In2SbAsSeTe5 (Pm, No. 6), biaxial ε∥ = +2%, (001) plane by PBE+D3(BJ) => lattice constant a 7.330 Å, lattice constant b 4.249 Å, lattice constant c 9.651 Å, density 6.540 g/cm³, mean distance to the nearest neighbour 2.909 Å, shortest distance from Te to its first shell of neighbours 2.793 Å
Sr2ZrTiO6 (Fm-3m) by GGA-PBEsol => lowest optical phonon at the zone centre (negative if imaginary) -146.5 cm⁻¹
ordered W0.75Mo0.25S2 (P-6m2, No. 187), biaxial ε∥ = +2.4%, (0001) plane by PBE+D3(BJ) => mean electron effective mass 0.61 m_e
CdZnGa4O8 (F-43m), on the lattice of CdZnIn4O8 by MACE-MPA-0 (machine-learned potential) => shear modulus (Hill average) 15.23 GPa, Young's modulus (Hill average) 42.24 GPa, elastic constant C11 67.41 GPa, elastic constant C12 59.22 GPa, elastic constant C44 33.62 GPa, Poisson's ratio (Hill average) 0.386
HfSiC2 (P63mc), +0.8% biaxial strain in the (0001) plane by HSE06@PBE => calculated band gap 1.91 eV
Zn6Te5O (P31m, No. 157) by MACE-MPA-0 (machine-learned potential) => elastic constant C44 17.35 GPa, Poisson's ratio (Hill average) 0.316, longitudinal speed of sound in a polycrystal 3.728 km/s, transverse speed of sound in a polycrystal 1.933 km/s, elastic Debye temperature 218.4 K
GeBi2Sb2S7 (P-3m1, No. 164) by rev-vdW-DF2 => volume 24.3 Å³/atom
AuAlSe2 (P3m1, No. 156) by RPBE+D3 => density of states within about 0.2 eV of the Fermi level 0.222 states/eV per atom, mean Fermi velocity 2.388 10⁵ m/s
ordered W0.5Mo0.5SSe (P-6m2, No. 187) by PBE+D3(BJ) => lowest optical phonon at the zone centre (negative if imaginary) 32.58 cm⁻¹
ordered W0.75Mo0.25O3 (I4mm, No. 107), under uniaxial strain of +1% in the [110] direction by DFT-LDA => calculated band gap 0.31 eV
ordered Hf0.5Ti0.5VSi2 (Pm, No. 6) by r²SCAN => mean distance from the V site to its 7 nearest neighbours 2.597 Å
ordered VTa0.5Nb0.5O4 (Immm, No. 71), under uniaxial strain of +1.6% in the [001] direction by GGA-PBE => volume 11.3 Å³/atom